Simulation summary

According to r2SCAN with HSE06 band edges, the Ho<sub>Li</sub> defect in Li<sub>5</sub>AlO<sub>4</sub> (Pbca) (site 8c at 0.17 0.62 0.61, in the growth that favours it most) (remark: further charges may be stable) has a formation energy (E<sub>F</sub> = E<sub>g</sub>/2) of 0.53 eV.
According to r2SCAN+rVV10 with HSE06 band edges, the Mn<sub>Th</sub> defect in ThNBr (P4/nmm) (in the growth that favours it most) (remark: further charges may be stable) has a formation energy (E<sub>F</sub> = E<sub>g</sub>/2) of 1.29 eV.
At the r2SCAN with HSE06 band edges level, a praseodymium-on-indium antisite defect in praseodymium indate (Pnma, #62) (in the growth that favours it most) shows a formation energy (E<sub>F</sub> = E<sub>g</sub>/2) of 1.22 eV.
At the r2SCAN with HSE06 band edges level, the Ca<sub>i</sub> defect in PbSb2O6-type CaSb<sub>2</sub>O<sub>6</sub> (P-31m) (in the growth that favours it most) (remark: further charges may be stable) shows a formation energy (E<sub>F</sub> = E<sub>g</sub>/2) of 1.05 eV.
At the r2SCAN with HSE06 band edges level, the H<sub>i</sub> defect in ordered Mg<sub>0.2</sub>Zn<sub>0.8</sub>O (P3m1) (in the growth that favours it most) shows a formation energy (E<sub>F</sub> = E<sub>g</sub>/2) of 0.64 eV.
At the r2SCAN with HSE06 band edges level, the Al<sub>Ge</sub> defect in Na<sub>4</sub>GeO<sub>4</sub> (P-1) (in the growth that favours it most) (remark: further charges may be stable) shows a formation energy (E<sub>F</sub> = E<sub>g</sub>/2) of 0.33 eV.
According to r2SCAN with HSE06 band edges, the Li<sub>Mg</sub> defect in BaMgO<sub>2</sub> (Cmcm) (in the growth that favours it most) (remark: further charges may be stable) has a formation energy (E<sub>F</sub> = E<sub>g</sub>/2) of -0.54 eV.
According to r2SCAN with HSE06 band edges, the Al<sub>Hf</sub> defect in Ba<sub>3</sub>Hf<sub>2</sub>O<sub>7</sub> (I4/mmm) (in the growth that favours it most) (remark: further charges may be stable) has a formation energy (E<sub>F</sub> = E<sub>g</sub>/2) of 0.03 eV.
At the r2SCAN with HSE06 band edges level, the Ni<sub>Mg</sub> defect in 6H-perovskite Ba<sub>3</sub>MgSb<sub>2</sub>O<sub>9</sub> (in the growth that favours it most) shows a formation energy (E<sub>F</sub> = E<sub>g</sub>/2) of 0.00 eV.
According to r2SCAN with HSE06 band edges, the Mn<sub>Ti</sub> defect in BaTiO<sub>3</sub> (Amm2) (in the growth that favours it most) (remark: By its imaginary polar vibration the perfect crystal would distort at 0 K, and these numbers are for the undistorted form) has a formation energy (E<sub>F</sub> = E<sub>g</sub>/2) of 0.65 eV.
At the r2SCAN with HSE06 band edges level, the K<sub>i</sub> defect in KBePO<sub>4</sub> (Pna2<sub>1</sub>) (in the growth that favours it most) (remark: further charges may be stable) shows a formation energy (E<sub>F</sub> = E<sub>g</sub>/2) of 1.15 eV.
At the r2SCAN with HSE06 band edges level, the Mn<sub>Al</sub> defect in defect chalcopyrite HgAl<sub>2</sub>Se<sub>4</sub> (site 2c at 0 0.5 0.25, in the growth that favours it most) (remark: further charges may be stable) shows a formation energy (E<sub>F</sub> = E<sub>g</sub>/2) of 0.68 eV.
According to r2SCAN with HSE06 band edges, the K<sub>Hf</sub> defect in HfO<sub>2</sub> (Pca2<sub>1</sub>) (in the growth that favours it most) has a formation energy (E<sub>F</sub> = E<sub>g</sub>/2) of 1.05 eV.
According to r2SCAN with HSE06 band edges, Gd on Li's site in LiBeN (P21/c) (in the growth that favours it most) (remark: further charges may be stable) has a formation energy (E<sub>F</sub> = E<sub>g</sub>/2) of 1.49 eV.
At the r2SCAN with HSE06 band edges level, the Ba<sub>Mg</sub> defect in double perovskite Ba<sub>2</sub>MgMoO<sub>6</sub> (in the growth that favours it most) shows a formation energy (E<sub>F</sub> = E<sub>g</sub>/2) of 3.39 eV.
At the r2SCAN with HSE06 band edges level, O on F's site in Al2Sn(BO3)2F2 (I41/amd) (in the growth that favours it most) shows a formation energy (E<sub>F</sub> = E<sub>g</sub>/2) of 1.66 eV.
According to r2SCAN with HSE06 band edges, Ge on B's site in LiGeBO4 (I-4) (in the growth that favours it most) has a formation energy (E<sub>F</sub> = E<sub>g</sub>/2) of 0.71 eV.
According to r2SCAN with HSE06 band edges, antisite vanadium on the Y sublattice in YVO<sub>4</sub> (Cmcm) (in the growth that favours it most) has a formation energy (E<sub>F</sub> = E<sub>g</sub>/2) of 0.40 eV.
According to r2SCAN with HSE06 band edges, the Mn<sub>Cd</sub> defect in Cd<sub>2</sub>B<sub>2</sub>O<sub>5</sub> (P-1) (site 2i at 0.25 0.78 0.63, in the growth that favours it most) has a formation energy (E<sub>F</sub> = E<sub>g</sub>/2) of -0.06 eV.
According to r2SCAN with HSE06 band edges, the Cl<sub>O</sub> defect in ilmenite-type ZnSnO<sub>3</sub> (in the growth that favours it most) (remark: further charges may be stable) has a formation energy (E<sub>F</sub> = E<sub>g</sub>/2) of 0.47 eV.
At the r2SCAN with HSE06 band edges level, Gd on Y's site in BaY2Si2O7F2 (P-1) (site 2i at 0.32 0.19 0.96, in the growth that favours it most) shows a formation energy (E<sub>F</sub> = E<sub>g</sub>/2) of -0.04 eV.
According to r2SCAN with HSE06 band edges, the Al<sub>Ge</sub> defect in erbium pyrogermanate (Er<sub>2</sub>Ge<sub>2</sub>O<sub>7</sub>) (in the growth that favours it most) (remark: further charges may be stable) has a formation energy (E<sub>F</sub> = E<sub>g</sub>/2) of 0.71 eV.
According to r2SCAN with HSE06 band edges, Al on Ti's site in Ag2TiF6 (P42/mnm) (in the growth that favours it most) (remark: further charges may be stable) has a formation energy (E<sub>F</sub> = E<sub>g</sub>/2) of -0.16 eV.
At the r2SCAN with HSE06 band edges level, a vanadium-for-Ga substitution in ordered Ga<sub>0.5</sub>Al<sub>0.5</sub>F<sub>3</sub> (R-3) (in the growth that favours it most) shows a formation energy (E<sub>F</sub> = E<sub>g</sub>/2) of 0.07 eV.